Computed values

compound, space group, measured, theory, birefringence δ, refractive index (RI)
F2Pb, Fm-3m, "refractive index = 1.818 (cubic, single crystal, at 400 nm)", "HSE06, of the electrons alone, at long wavelengths", 0.000, 1.737
F2Mg, I4_1/amd, "F2Mg (P42/mnm): size of the birefringence = 0.012 (single crystal, at 589.3 nm); F2Mg (tetragonal, P42/mnm): refractive index = 1.38 (anisotropic)", "r²SCAN, of the electrons alone, at long wavelengths", 0.009, 1.366
O2P, Cc, -, "HSE06, of the electrons alone, at long wavelengths", 0.113, 1.573
spinel Lu2MgSe4, -, -, "r²SCAN, of the electrons alone, at long wavelengths", 0.000, 2.389